With GGA-PBEsol, we obtain for a neutral Ta vacancy (16-fold site) in Ta₁₂V in R-3m, no. 166 (52-atom host supercell) a density of states within about 0.4 eV of the Fermi energy of 0.996 states/eV per atom. Calculations on As substituting for N (site 1 of 3) in Hf₆CN₅ in R-3, no. 148 (site fraction 1/20) with GGA-PBEsol yield a density of states within about 0.4 eV of the Fermi energy of 0.231 states/eV per atom.